{"formula": "monoclinic ZrO2", "sg": "P21/c", "case": "Se on O's site, charge +1, spin 1/2, on the O site with 3 Zr at a mean 2.09 Å, about C1 symmetry, nucleus: Zr with 6 O at 2.03 to 2.25 Å and 1 Se at 2.95 Å, 2.95 Å from the atom with the most spin", "xc": "PBEsol on HSE06 geometries", "remark": "this charge is never the stable one; the isotropic part is numerically unsure by about 3 MHz; the isotropic part lacks core polarization", "a_iso(⁹¹Zr) [MHz]": -5.84}
{"formula": "HfZrO4", "sg": "Pc", "case": "Ga on Hf's site next to Sc on Hf's site, polar orthorhombic phase, Hf and Zr in alternate (001) planes, charge -1, spin 1/2, about C1 symmetry, nucleus: Zr with 7 O at 2.02 to 2.34 Å, 2.34 Å from the atom with the most spin", "xc": "DD-PBE0 on HSE06 geometries", "remark": "this charge is never the stable one; the isotropic part is numerically unsure by about 3 MHz; the isotropic part lacks core polarization", "a_iso(⁹¹Zr) [MHz]": 5.57}